{"compound": "orthorhombic BaSiO₃", "method": "HSE06", "calculated band gap [eV]": 6.35}
{"compound": "Ba2SrSeO6", "space_group": "Fm-3m", "system": "(100) surface", "method": "r2SCAN", "surface energy [J/m²]": 0.88}
{"compound": "Ba3Sc4O9", "space_group": "R-3m", "system": "site: Ba2", "method": "a calculation of Ce³⁺'s light (r2SCAN+U ΔSCF and a learned potential's force constants)", "width of each of Ce³⁺'s two emission bands at 300 K [meV]": 325}
{"compound": "BaSrO₂", "space_group": "R3̄m", "method": "r2SCAN+rVV10", "net magnetic moment [μB per atom]": 0.00}
{"compound": "CuZn₂GaTe₄", "space_group": "I4̄2m", "method": "r2SCAN+rVV10", "elongation of the equilibrium shape": 1.03, "flatness of the equilibrium shape": 1, "share of the equilibrium shape on its main form of face [%]": 60, "mean surface energy of the equilibrium shape [J/m²]": 0.49, "formation energy of a 5 nm particle [eV per atom]": -0.313, "sphericity of the equilibrium shape": 0.91}
{"compound": "HfRhSi", "space_group": "Pnma", "system": "(013) surface", "method": "r2SCAN", "surface energy [J/m²]": 2.24}
{"compound": "Sc₅As₄Te(0001) surface", "space_group": "P6₃/mmc", "method": "r2SCAN+rVV10", "surface energy [J/m²]": 1.20}
{"compound": "NaMgAs", "space_group": "P4/nmm", "method": "HSE06", "calculated band gap [eV]": 1.82}
{"compound": "MnTeO₃(110) surface", "space_group": "Pnma", "method": "r2SCAN+U", "surface energy [J/m²]": 0.47}
{"compound": "CoMnAs₂O₆", "space_group": "C2/c", "method": "r2SCAN+U", "volume [Å³ per atom]": 12.4}
{"compound": "Fe₆GeSi", "space_group": "P4/mmm", "method": "r2SCAN", "largest atomic moment [μB]": 2.72, "magnetisation [T]": 1.80, "size of the spin polarisation at Fermi level [%]": 42, "lead of parallel spins over the best other order [meV per magnetic atom]": 48}
{"compound": "Nd₂InTe", "space_group": "Fm3̄m", "method": "HSE06", "remark": "4f levels left out", "calculated band gap [eV]": 0.00}
{"compound": "AgZn₂AlO₄", "space_group": "Pmn2₁", "method": "r2SCAN", "net magnetic moment [μB per atom]": 0.00}
{"compound": "BaZnO₂", "space_group": "P3₁21", "method": "r2SCAN", "formation energy [eV per atom]": -2.26}
{"compound": "sulvanite-type Cu₃VTe₄", "method": "the study of doping limits (r2SCAN, against HSE06's band edges)", "n-type doping limit below the conduction-band bottom [eV]": -0.15, "p-type doping limit above the valence-band top [eV]": -0.31}
{"compound": "Cu₇GaAl₄", "space_group": "C2/m", "method": "a learned potential, on slabs that it relaxed and DFT didn't", "mean surface energy of the equilibrium shape, from slabs that a learned potential relaxed and DFT didn't [J/m²]": 1.591, "share of the equilibrium shape on its main form of face, from slabs that a learned potential relaxed and DFT didn't [%]": 12, "flatness of the equilibrium shape, from slabs that a learned potential relaxed and DFT didn't": 1.03, "elongation of the equilibrium shape, from slabs that a learned potential relaxed and DFT didn't": 1.08, "sphericity of the equilibrium shape, from slabs that a learned potential relaxed and DFT didn't": 0.98}